Ti2N2O (space group Cmc21) by DFT-PBE (remark: without LO-TO splitting) -> highest phonon wavenumber at q = 0 (without LO–TO splitting) 848 cm^-1
BaH2 (space group Fm-3m), Sr substituting for Ba, 1 in 16 by DFT (LDA) (remark: doubtful: it includes the strain energy of another functional's geometry) -> substitution energy E$_{sub}$ -0.14 eV
NZr (space group No. 194), (10-10) surface plane, 5.5 Å film by DFT-PBE -> average nearest-neighbor distance 2.206 Å, film thickness t from the outermost nuclear positions 4.064 Å, smallest interatomic separation 2.185 Å
AsB$_{2}$GaN$_{2}$ (space group No. 8), (010) surface plane, 4.5 Å film by DFT (LDA) -> surface energy γ 0.99 J m⁻²